{"formula": "CH3CH2I adsorbed on Ru(0001) already carrying 11.8 F adatoms per square nanometre", "case": "1.02 nm² cell", "xc": "rev-vdW-DF2", "adsorbate net charge from Bader charge analysis [e]": 0.56, "adsorption-induced work function change [eV]": -1.30, "ω_max of the adsorbate (harmonic) [cm^-1]": 3122}
{"formula": "CHC adsorbed on Ir(111) precovered with 3.9 N per nm²", "case": "1.03 nm² cell", "xc": "rev-vdW-DF2", "adsorbate net charge from Bader charge analysis [e]": -0.38, "adsorption-induced work function change [eV]": -0.36, "ω_max of the adsorbate (harmonic) [cm^-1]": 3162}
{"formula": "CO* on Rh(211) at a CO precoverage of 9.4 nm⁻²", "case": "1.07 nm² cell", "xc": "rev-vdW-DF2", "adsorbate net charge from Bader charge analysis [e]": -0.29, "adsorption-induced work function change [eV]": 0.11, "ω_max of the adsorbate (harmonic) [cm^-1]": 1749}
{"formula": "SiHI2 adsorbed on Si-terminated tetragonal WSi2(112) precovered with 14.5 Si per nm²", "case": "1.24 nm² cell", "xc": "rev-vdW-DF2", "remark": "an adsorbed state may be short-lived; the search may have missed a lower arrangement of the layer", "adsorbate net charge from Bader charge analysis [e]": -0.19, "adsorption-induced work function change [eV]": 0.10, "ω_max of the adsorbate (harmonic) [cm^-1]": 2129}
{"formula": "atomic N adsorbed on Mo(321) precovered with 14.4 NH per nm²", "case": "1.11 nm² cell", "xc": "rev-vdW-DF2", "remark": "the layer rearranges into a higher form than its reference, and a lower one may exist; the search may have missed a lower arrangement of the layer", "adsorbate net charge from Bader charge analysis [e]": -1.23, "adsorption-induced work function change [eV]": 0.00, "ω_max of the adsorbate (harmonic) [cm^-1]": 590}